formula	space group	case	theory	remark	result	experiment
HfZrTaSe₆	P3m1	P at the Se position (P_Se) (site 2 of 6), 1 in every 24 substituted	r2SCAN meta-GGA	doubtful: it includes the strain energy of another functional's geometry	ΔE_sub 1.98 eV	-
HfZrSn₂S₈	-	film, in (100) orientation,, film thickness ~12 Å	optB88-vdW	-	ionization potential 6.26 eV	-
Cu₂Cr₃SbS₈	R3̄m	Fe at the Cu position (Fe_Cu), 1 in every 4 substituted	HSE06 hybrid DFT	-	total magnetic moment per cell 21.02 μB; largest local magnetic moment (spin contribution) 3.440 μB	-
WAl₅	P6₃22	-	WC	-	D(E) averaged from about 0.4 eV below to about 0.4 eV above E_F 0.187 states/eV per atom	-
Pt₅Ag	Pm	-	PET-MAD-S 1.6 (machine-learned potential)	doubtful	V/N 15.8 Å^3/atom	-
Sc3Rh2In3	P-62m	-	PBEsol+DMFT	-	calculated band gap 0.00 eV	-
PdSn	P63/mmc	(11-20) surface, 4.1 Å film	HSE06 hybrid DFT	-	work function φ 4.74 eV	-
ordered ZnSe₀.₅Te₀.₅	P3m1	Bi at the Te position (Bi_Te) (site 4 of 4), 1 in every 12 substituted	HSE06 hybrid DFT	doubtful	calculated maximum bandgap in the neighbourhood of the Fermi energy 0.774 eV; total magnetic moment per cell 0.000 μB; largest local magnetic moment (spin contribution) 0.000 μB	undoped ZnSe0.5Te0.5 (alloy, F-43m): band gap 2.3 eV
Ti5TaCo6	Cmmm	-	r2SCAN+rVV10	-	calculated band gap 0.00 eV	-
RhPt₂Cu₈	C2/m	neutral missing Cu atom (V_Cu) (site 1 of 4), 33-atom cell, μ_i = μ_i(pure element)	DFT (PBEsol)	-	energy of formation 1.47 eV	-
Rh₂In₃	-	film, in (0001) orientation,, ≈11 Å thick, In → Ga substitution at the outermost In sites	r2SCAN meta-GGA	-	work function φ 4.77 eV	-
CuCoS₂	R3̄m	-	HSE06 hybrid DFT	doubtful: it includes the strain energy of another functional's geometry	formation enthalpy -0.48 eV per atom	-